{"formula": "TaN (tantalum nitride)", "sg": "P-6m2", "case": "In diffusion via vacancies, on N's site, paired with a vacancy of N, rich limits set by the pure elements or spontaneous vacancies, ignoring other compounds", "xc": "optB86b-vdW on r2SCAN geometries", "remark": "the same calculation in r2SCAN missed its lab check; may not be converged with the cell's size; a structure wasn't relaxed in its final electronic state; diffusion in real samples may be far faster", "activation energy for diffusion including vacancy formation in the tantalum-rich limit [eV]": 5.37, "activation energy for diffusion including vacancy formation in the nitrogen-rich limit [eV]": 8.04}
{"formula": "Cu-Al compound CuAl2", "sg": "I4/mcm", "case": "Sc diffusion via vacancies, on Al's site, paired with a vacancy of Al, rich limits set by the pure elements or spontaneous vacancies, ignoring other compounds", "xc": "optB86b-vdW on r2SCAN geometries", "remark": "the same calculation in r2SCAN missed its lab check; an upper bound; diffusion in real samples may be far faster", "activation energy for diffusion including vacancy formation in the copper-rich limit [eV]": 1.66, "activation energy for diffusion including vacancy formation in the aluminum-rich limit [eV]": 1.90}
{"formula": "Os", "sg": "P63/mmc", "case": "Ag migration by the vacancy mechanism, on Os's site, paired with a vacancy of Os", "xc": "optB86b-vdW on r2SCAN geometries", "remark": "the same calculation in r2SCAN missed its lab check on differences between solutes", "activation energy for diffusion including vacancy formation, thermal equilibrium vacancies [eV]": 5.83, "activation energy of diffusion at a fixed vacancy concentration [eV]": 2.53}
{"formula": "ZrSi2 (zirconium silicide)", "sg": "Cmcm", "case": "Mg diffusion via vacancies, on Si's site, paired with a vacancy of Si, axes c < a < b, rich limits set by the pure elements or spontaneous vacancies, ignoring other compounds", "xc": "optB86b-vdW on r2SCAN geometries", "remark": "the same calculation in r2SCAN missed its lab check; diffusion in real samples may be far faster", "activation energy for diffusion including vacancy formation in the zirconium-rich limit [eV]": 1.16, "activation energy for diffusion including vacancy formation in the silicon-rich limit [eV]": 2.17}
{"formula": "ZrC", "sg": "Fm-3m", "case": "Rh migration by the vacancy mechanism, on Zr's site, paired with a vacancy of Zr, rich limits set by the pure elements or spontaneous vacancies, ignoring other compounds", "xc": "RPBE on r2SCAN geometries", "remark": "the same calculation in r2SCAN missed its lab check; a lower path may be missing; diffusion in real samples may be far faster", "activation energy for diffusion including vacancy formation in the zirconium-rich limit [eV]": 9.70, "activation energy for diffusion including vacancy formation in the carbon-rich limit [eV]": 8.83}
{"formula": "NbSi2 (niobium silicide)", "sg": "P6222", "case": "Fe diffusion via vacancies, on Nb's site, paired with a vacancy of Nb, rich limits set by the pure elements or spontaneous vacancies, ignoring other compounds", "xc": "optB86b-vdW on r2SCAN geometries", "remark": "the same calculation in r2SCAN missed its lab check; an upper bound; diffusion in real samples may be far faster", "activation energy for diffusion including vacancy formation in the niobium-rich limit [eV]": 8.04, "activation energy for diffusion including vacancy formation in the silicon-rich limit [eV]": 6.45}
{"formula": "RhSi (rhodium silicide)", "sg": "Pnma", "case": "Ta diffusion via vacancies, on Rh's site, paired with a vacancy of Rh, axes b < a < c, rich limits set by the pure elements or spontaneous vacancies, ignoring other compounds", "xc": "DFT-r2SCAN", "remark": "this method missed its lab check; may not be converged with the cell's size; an upper bound; diffusion in real samples may be far faster", "activation energy for diffusion including vacancy formation in the rhodium-rich limit [eV]": 5.53, "activation energy for diffusion including vacancy formation in the silicon-rich limit [eV]": 3.84}
{"formula": "Sc-Al compound ScAl", "sg": "Pm-3m", "case": "Re diffusion via vacancies, starting from Re on Sc's site and a vacancy of Sc, whose lowest pair has Re moved to Al's site, rich limits set by the pure elements or spontaneous vacancies, ignoring other compounds", "xc": "RPBE on r2SCAN geometries", "remark": "the same calculation in r2SCAN missed its lab check; diffusion in real samples may be far faster", "activation energy for diffusion including vacancy formation in the scandium-rich limit [eV]": 2.12, "activation energy for diffusion including vacancy formation in the aluminum-rich limit [eV]": 1.25}